Simulation summary

Within G0W0@ωB97X-D3(BJ)//ωB97X-D3(BJ), gaseous TeMe(OtBu) (name: (tert-butoxo)(methyl)tellurium) (remark: not checked against measurements) is found to have a binding energy of occupied level 2 counted down from the HOMO, degenerate levels counted once of 9.7 eV, a binding energy of occupied level 3 counted down from the HOMO, degenerate levels counted once of 10.7 eV, a binding energy of occupied level 4 counted down from the HOMO, degenerate levels counted once of 11.5 eV, a binding energy of occupied level 5 counted down from the HOMO, degenerate levels counted once of 12.6 eV, a binding energy of occupied level 6 counted down from the HOMO, degenerate levels counted once of 13.1 eV and a binding energy of occupied level 7 counted down from the HOMO, degenerate levels counted once of 13.2 eV.
Within G0W0@ωB97X-D3(BJ)//ωB97X-D3(BJ), gaseous CdBr2 (name: cadmium dibromide) (remark: not checked against measurements) is found to have a binding energy of occupied level 2 counted down from the HOMO, degenerate levels counted once of 11.1 eV, a binding energy of occupied level 3 counted down from the HOMO, degenerate levels counted once of 11.7 eV, a binding energy of occupied level 4 counted down from the HOMO, degenerate levels counted once of 12.6 eV, a binding energy of occupied level 5 counted down from the HOMO, degenerate levels counted once of 19.2 eV, a binding energy of occupied level 6 counted down from the HOMO, degenerate levels counted once of 19.5 eV and a binding energy of occupied level 7 counted down from the HOMO, degenerate levels counted once of 23.8 eV.
gaseous GaH3(C2H4) (name: (ethylene)trihydridogallium) was studied in G0W0@ωB97X-D3(BJ)//ωB97X-D3(BJ) (remark: not checked against measurements), where its binding energy of occupied level 2 counted down from the HOMO, degenerate levels counted once equals 11.3 eV, its binding energy of occupied level 3 counted down from the HOMO, degenerate levels counted once equals 14.0 eV, its binding energy of occupied level 4 counted down from the HOMO, degenerate levels counted once equals 15.5 eV, its binding energy of occupied level 5 counted down from the HOMO, degenerate levels counted once equals 15.6 eV, its binding energy of occupied level 6 counted down from the HOMO, degenerate levels counted once equals 17.3 eV and its binding energy of occupied level 7 counted down from the HOMO, degenerate levels counted once equals 20.5 eV.
Within G0W0@ωB97X-D3(BJ)//ωB97X-D3(BJ), gaseous InClI2 (name: chlorodiiodoindium) (remark: not checked against measurements) is found to have a binding energy of occupied level 2 counted down from the HOMO, degenerate levels counted once of 10.4 eV, a binding energy of occupied level 3 counted down from the HOMO, degenerate levels counted once of 10.6 eV, a binding energy of occupied level 4 counted down from the HOMO, degenerate levels counted once of 11.0 eV, a binding energy of occupied level 5 counted down from the HOMO, degenerate levels counted once of 12.0 eV, a binding energy of occupied level 6 counted down from the HOMO, degenerate levels counted once of 12.2 eV and a binding energy of occupied level 7 counted down from the HOMO, degenerate levels counted once of 14.6 eV.